DFT results

amorphous InGaZnO4, H atom (of a hydroxyl; nearest O at 0.979 and 2.07 Å; its O has Ga at 1.92 Å (which has 5 O), Ga at 2.06 Å (5 O)) at interstitial H (charge -1; as a hydroxyl; nearest metals Ga at 2.4 Å, Ga at 2.6 Å, Zn at 2.9 Å, In at 2.9 Å and Zn at 3.0 Å); r²SCAN (remark: such values missed their lab check, which had only other elements; a learned potential made the glass; it may ionize in a larger cell; metals trap two of the electrons, and in HSE06 such forms are almost never as stable as charge +1; includes a lasting rearrangement of the glass); quadrupole coupling C_Q of ²H 0.253 MHz; field-gradient asymmetry η 0.09